Calculated properties

PW91 gives Ga substituting for Al (4-fold site) in θ-Al2O3 (space group C2/m) (1 in 16) a theoretical widest gap in the density of states around E_F of 4.214 eV and a theoretical E_LUMO − E_HOMO of 4.214 eV. In the lab, undoped Al2O3 (θ, C2/m) shows a band gap of 7.4 eV.
DFT (LDA) predicts that the (0001) surface of C40 NbSi2 (space group P6222) (6.6 Å film) has a work function of 4.33 eV. When NbSi2 (P6222) is measured, the work function is 4.2 eV.
DFT (PBEsol) gives a Hf atom occupying a Ta lattice site in cubic ordered Ta0.5Nb0.5Co2 (space group F-43m, cubic) (1 in every 4 substituted) a lattice parameter a of 6.654 Å, an average distance from the dopant site to its 16 nearest neighbors of 2.814 Å and a relative change in volume per atom of 0.758 %.
MACE-MPA-0 (machine-learned potential) predicts that a neutral O vacancy (site 2 of 2) in orthorhombic iridium oxide (space group Cmmm, orthorhombic) (O-rich chemical potentials, 24 atoms per supercell, biaxial ε_∥ = +1% in (110)) has an energy of formation of 3.90 eV.
RPBE predicts that the (11-20) surface of SiC2 (space group P-3m1) (8.7 Å film) has a work function of 4.75 eV.
DFT (LDA) predicts that tetragonal AlIn2GaN4 (space group P-42m, tetragonal) has a Hill shear modulus of 79.48 GPa, an isotropic Young's modulus in the Voigt–Reuss–Hill (VRH) scheme of 206.3 GPa, a Poisson's ratio from the Hill-averaged bulk and shear moduli of 0.298, a theoretical Vickers hardness (H_v, empirical model) of 12.00 GPa, a longitudinal sound velocity v_l (polycrystalline) of 6.676 km s⁻¹ and an aggregate shear-wave velocity V_S of 3.583 km s⁻¹.
DFT (PBEsol) predicts that rhombohedral NiHgAl4(11-20) surface (space group R-3m, rhombohedral) (thickness t = 6.2 Å) has a work function of 4.53 eV.
DFT (PBE) predicts that a (100) film of TiGa3 (about 8 Å thick, with Al for the outermost Ga) has a density of states within about 0.2 eV of the Fermi energy of 0.736 states/eV per atom.
DFT (LDA) gives MnVInB2 (space group C2/m) a density of states within about 0.4 eV of the Fermi energy of 0.702 states/eV per atom and a maximum atom-resolved spin moment of 0.001 μ_B.
RPBE+D3 gives 4H-silicon carbide(10-10) surface (space group P63mc, hexagonal) (film thickness: 10.7 Å, termination: H) an E_vac − E_CBM of 2.36 eV.
DFT (PBE) predicts that the (110) surface of Mg2ZnPd (space group Fm-3m) (9.1 Å film) has a work function of 3.84 eV.
DFT (PBE) predicts that the (100) surface of Nb2V2CN3 (space group Imm2) (7.2 Å film) has a work function of 4.04 eV.
PBE+D3(BJ) gives a Br atom occupying a S lattice site (site 4 of 7) in triclinic ordered SnS1.75Se0.25 (space group P1, triclinic) (1 in every 14 substituted) a substitution energy E_sub of -0.03 eV.
PBEsol+D3 predicts that a free-standing 2D crystal of trigonal CuSbPCl (space group P3m1, trigonal) (layer count 1) (remark: doubtful: it includes the strain energy of another functional's geometry) has a heat of formation of -0.07 eV/atom.
PET-OMAD-S (machine-learned potential) gives the (001) surface of Te (space group Pm-3m) (12.8 Å film) a surface energy γ of 0.13 J m⁻².
DFT (PBE) predicts that a free-standing 2D crystal of BiSc3Se2Te4 has a heat of formation of -1.07 eV/atom.